First-principles data

formula, symmetry, system, method, result
NaAs₄N₃O₆, P6/mmm, -, rev-vdW-DF2, V/N 15.9 Å^3/atom
Co6HfTiNbSi6, Fmm2, -, HSE06, density of states within about 0.4 eV of the Fermi energy 0.312 states/eV per atom
Pb₂Mo₂NO₅, P4/mmm, -, vdW-DF3-opt1, calculated band gap 0.00 eV
Hf₉Ni₁₁, I4/m, P = 2 GPa, HSE12s, density of states within about 0.4 eV of the Fermi energy 0.458 states/eV per atom